DFT results

Calculations on a neutral Zn-on-Te antisite defect in rhombohedral ordered Hg₀.₄Zn₀.₆Se₀.₈Te₀.₂ (space group R3m, no. 160) (40-atom supercell, referenced to the pure elements) with OFR2 (remark: doubtful: it includes the strain energy of another functional's geometry) yield a formation energy of 3.22 eV.